Task: estimate the DFT (PBEsol) result for SrCoO6I (space group P312).
Answer: bulk modulus B 108 GPa

Q: What does DFT (LDA) give for HfZr2 (space group P-6m2)?
A: The average DOS within approximately ±0.2 eV of the Fermi level is 1.080 states/eV per atom and the average Fermi velocity is 3.044 10⁵ m/s.

Task: estimate the PBEsol+D4 result for K2CaH3F (space group Immm) (+1% biaxial strain in the (001) plane).
Answer: V/N 19.0 Å^3/atom

Task: estimate the AM05 result for La2PtO2 (space group I4/mmm).
Answer: E_form -2.45 eV per atom

Q: What does HSE06+D3(BJ) give for Zn6Te5S (space group Cm) ((001)-plane biaxial strain: -1%)?
A: The calculated E_g^dir is 1.829 eV, the total energy per atom referenced to zero strain is 1.803 meV per atom and the average in-plane normal stress (+ tensile, − compressive) is -1.162 GPa.

Task: estimate the DFT (PBEsol) result for RbIrS2 (space group R3m).
Answer: wavenumber of the lowest-lying optical phonon at the Brillouin zone centre (negative if imaginary) 78.39 cm⁻¹, mean high-frequency relative permittivity 9.016 and long-wavelength index of refraction (isotropic average) 3.003

Q: What does DFT (r2SCAN) give for Cs2Mg2Si2O7 (space group P-31m)?
A: The E_form is -2.59 eV per atom.

Task: estimate the DFT (LDA) result for BaNbO3 (space group Cmmm) (on the lattice of SrNbO3).
Answer: calculated energy band gap 0.00 eV

Q: What does OFR2 give for Ca2PtIn (space group P4/mmm)?
A: The E_form is -0.67 eV per atom.

Task: estimate the DFT (r2SCAN) result for Cu2CdSnSTe3 (space group Cm) (at a pressure of 2 GPa).
Answer: wavenumber of the lowest-lying optical phonon at the Brillouin zone centre (negative if imaginary) 44.12 cm⁻¹

Q: What does DFT (r2SCAN) give for Ba3SrN4Cl2 (space group P1)?
A: The V/N is 22.7 Å^3/atom.

Task: estimate the DFT (PBEsol) result for ZrTi2Mo (space group P4/mmm) (remark: without LO-TO splitting).
Answer: ω_max(Γ) 258 cm⁻¹

Task: estimate the r2SCAN+D4 result for GaAl3Sb3As (space group Pmm2) (remark: doubtful).
Answer: ε_s 12.4

Task: estimate the DFT (PBEsol) result for BaSnF6 (space group Fm-3m).
Answer: E_form -3.08 eV per atom

Q: What does DFT (LDA) give for YRh2GeAs (space group I4mm) (remark: doubtful: it includes the strain energy of another functional's geometry)?
A: The E_form is -0.91 eV per atom.

Q: What does hybrid DFT (HSE06) give for Cu2ZnIn2Se3S2 (space group Cm)?
A: The m_h* (harmonic average over directions) is 0.377 m_e and the energy relative to the composition-weighted average of Cu2ZnIn2S5 and Cu2ZnIn2Se5 in their Cm forms is 2.385 meV per atom.

Q: What does WC give for MoPt2-type VPt2 (space group Immm) (+2% biaxial strain in the (001) plane) (remark: without LO-TO splitting)?
A: The ω_max(Γ) is 204 cm⁻¹.

Task: estimate the DFT (r2SCAN) result for RuRh2Pt (space group I-4m2) (uniaxial [001] strain of +1%).
Answer: lattice constant a 3.804 Å, lattice constant c 7.780 Å, mass density 14.81 g cm⁻³, average nearest-neighbor distance ⟨d_NN⟩ 2.690 Å, minimum first-shell coordination distance d_min of Rh 2.690 Å and maximum first-shell Rh–neighbour separation r_max 2.720 Å

Q: What does DFT (PBEsol) give for CaAlSnH (space group P3m1)?
A: The V/N is 19.8 Å^3/atom.

Q: What does hybrid DFT (HSE06) give for Cs2TeCl4I2 (space group I4/m) (remark: doubtful: it includes the strain energy of another functional's geometry)?
A: The E_form is -1.21 eV per atom.

Q: What does hybrid DFT (HSE06) give for HfZrCS (space group R3m)?
A: The calculated energy band gap is 0.00 eV.

Task: estimate the DFT (PBEsol) result for famatinite-type Cu3SbSe4.
Answer: average DOS within approximately ±0.2 eV of the Fermi level 0.329 states/eV per atom

Q: What does DFT (r2SCAN) give for LaZnAl (space group Imm2)?
A: The E_form is -0.48 eV per atom.

Task: estimate the B1WC result for SrLaAgSe3 (space group Cmcm).
Answer: calculated E_g^dir 2.685 eV

Task: estimate the DFT (PBEsol) result for Ga4NAs2Sb (space group I-42m) (at a pressure of 0.5 GPa).
Answer: V/N 20.1 Å^3/atom

Task: estimate the DFT (PBEsol) result for PdNiP (space group P-62m).
Answer: V/N 12.2 Å^3/atom

Q: What does PET-MAD-S 1.6 (machine-learned potential) give for TiZrTa2Ge2 (space group I4mm)?
A: The V/N is 17.9 Å^3/atom.

Q: What does rev-vdW-DF2 give for PtTeBr2 (space group P21/m) (using the PtTeCl2 cell parameters) (remark: doubtful: it relaxed to a cell whose proportions differ from the given one's by over 8%)?
A: The calculated E_g^dir is 1.162 eV.

Q: What does DFT (r2SCAN) give for InB4NAs4 (space group R3m)?
A: The calculated energy band gap is 0.43 eV.

Q: What does PET-OMat-S+D3(BJ) (machine-learned potential) give for stannite Cu2CdGeTe4?
A: The V/N is 28.2 Å^3/atom.

Q: What does DFT (r2SCAN) give for MgZn3Se4 (space group P-43m) (using the MgZn3S4 cell parameters) (remark: doubtful: two programs disagree under PBEsol)?
A: The wavenumber of the lowest-lying optical phonon at the Brillouin zone centre (negative if imaginary) is 43.45 cm⁻¹.

Task: estimate the DFT (PBEsol) result for LaFeMoC2 (space group I-4m2).
Answer: average DOS within approximately ±0.4 eV of the Fermi level 0.676 states/eV per atom, maximum zone-centre vibrational frequency of the computational cell 597.2 cm⁻¹ and energy relative to the composition-weighted average of LaFe2C2 and LaMo2C2 in their I4/mmm forms 43.60 meV per atom